Simulation summary

With PBEsol on r2SCAN geometries, we obtain for Ni on Cu's site at the top of the slip by 1/2[1-10] on (110) in Cu [Fm-3m] (remark: not checked against measurements) a segregation energy (on the site nearest the fault plane, negative if bound) of 0.092 eV and a segregation energy (on the lowest site near the fault, negative if bound) of 0.000 eV. Calculations on the bcc W(110)/B (3.5 atoms/nm²)/bcc W(110) interface (bottom-to-top order, close-packed directions parallel) with PBEsol (remark: the same calculation in r2SCAN missed its lab check; an idealized interface) yield a work of separation (at the weakest cut) of 6.52 J/m².